DFT results

[r2SCAN meta-GGA] rhombohedral Ti₂CoCuSb₂(11-20) slab in R3m, 4.2 Å film (remark: doubtful: it includes the strain energy of another functional's geometry): surface energy = 1.24 J/m2
[DFT (PBE)] orthorhombic AgCuNiSn(100) slab in Pmn2₁, 8.9 Å film: mean distance to the nearest neighbour = 2.636 Å, distance between the film's outermost nuclei = 7.458 Å, shortest distance between two atoms = 2.590 Å
[r2SCAN+rVV10] rhombohedral HfNbCN(11-20) slab in R3m, 4.7 Å film: work function = 3.70 eV
[DFT-LDA] tetragonal CoAgAl₂(110) slab in P4/mmm, 6.0 Å film: magnetic moment = 0.05 μB/atom
[DFT (PBEsol)] Co2Cu2Al in I4/mmm, (001) surface, 21.9 Å film: density of states within about 0.2 eV of the Fermi level = 1.144 states/eV per atom, spin polarisation near the Fermi level = -68.02 %, largest spin moment on one atom = 0.862 μB
[HSE06@PBE] trigonal GaAl₂AsSb₂(11-20) slab in P3m1, 6.4 Å film: calculated band gap = 0.71 eV
[MACE-MPA-0 (machine-learned potential)] trigonal ordered Ga₀.₅Al₀.₅N in P3m1, neutral Al self-interstitial, 36-atom cell, from the pure elements: formation energy = 5.27 eV
[DFT (PBE)] B20 MnSi in P213, (001) surface, 9.0 Å film: magnetic moment = 0.77 μB/atom
[DFT (PBE)] orthorhombic ordered Mg₀.₅Zn₀.₅O(100) slab in Pmmn, 4.6 Å film: surface energy = 1.88 J/m2
[DFT (PBEsol)] cubic ordered Ca₀.₇₅Sr₀.₂₅ in Pm-3m: volume = 43.3 Å³/atom
[PBE+D3(BJ)] elemental gallium, (010) thin film, about 12 Å thick, with As for the outermost Ga: density of states within about 0.2 eV of the Fermi level = 0.389 states/eV per atom
[rev-vdW-DF2] hexagonal Pd₃Zn in P6₃/mmc (remark: doubtful): density of states within about 0.4 eV of the Fermi level = 0.856 states/eV per atom
[BLYP] rhombohedral GeSb₂Se₄ in R-3m, neutral Se monovacancy (next to 3 Ge and 3 Se), 28-atom cell, from the pure elements (remark: doubtful: it includes the strain energy of another functional's geometry): formation energy = -0.40 eV
[DFT (PBEsol)] rhombohedral ordered Cd₀.₅Zn₀.₅GeO₃ in R3: calculated band gap = 1.58 eV
[DFT (PBE)] metallic silver, (10-10) thin film, about 7 Å thick, with Au for the outermost Ag: work function = 4.61 eV
[DFT (PBE)] cubic ordered Ba₀.₇₅Sr₀.₂₅(110) slab in Fm-3m, 3.4 Å film (remark: doubtful: it includes the strain energy of another functional's geometry): surface energy = 0.37 J/m2